First-principles data

DFT (r2SCAN) predicts that strontium scandium oxide (Sr2Sc6O3) (I4/mmm, tetragonal) has a density of 3.74 g/cm³, an energy above competing phases of 453 meV/atom, a cohesive energy of 4.60 eV/atom and a states at Fermi level of 0.81 per eV per atom.